Li2Y2SiS6 (space group Cc) / DFT-r2SCAN / effective mass of electrons: 1.11 m₀
Ti3Pd3Ge2Si (space group Imm2) / DFT-r2SCAN (remark: doubtful) / effective mass of electrons: 1.18 m₀
In7Te10 (space group R32), under an applied pressure of 3 GPa / DFT-r2SCAN / effective mass of electrons: 0.40 m₀
YRhH6 (space group R-3m) / DFT-PBEsol / effective mass of electrons: 0.51 m₀
KYIn2I6 (space group R3) / DFT-r2SCAN (remark: doubtful) / effective mass of electrons: 1.63 m₀
Hf3ZrO8 (space group I-42m), (001) in-plane biaxial strain of +2% / LAK / effective mass of electrons: 0.89 m₀
AgCuAl2S4 (space group I-42m) / DFT-PBEsol / effective mass of electrons: 0.21 m₀
MgCd3Se3Te (space group Amm2) / r2SCAN-L / effective mass of electrons: 0.13 m₀
K2CuCl3 (potassium trichlorocuprate(I)) (space group I4/mmm) / DFT (LDA) / effective mass of electrons: 0.43 m₀
C12F8N4O2 (space group C2/m) / DFT-PBEsol / effective mass of electrons: 5.75 m₀
CsCu2P (space group I4_1/amd) / DFT-r2SCAN / effective mass of electrons: 0.41 m₀
Si3Ge4 (space group C2/m), under an applied pressure of 2 GPa / DFT-r2SCAN (remark: doubtful) / effective mass of electrons: 0.27 m₀
BaSr2AlO4F (space group I4/mcm), (110) in-plane biaxial strain of -1.6% / r2SCAN+D3(BJ)-ATM / effective mass of electrons: 1.11 m₀
C3Br3N3 (space group C2/c) / rVV10 (remark: doubtful) / effective mass of electrons: 1.73 m₀
C2H8N2 (space group P2_1/c), under an applied pressure of 3 GPa / r2SCAN+D4 / effective mass of electrons: 0.58 m₀
In4SiS4 (space group Cc) / DFT-PBEsol (remark: doubtful) / effective mass of electrons: 0.24 m₀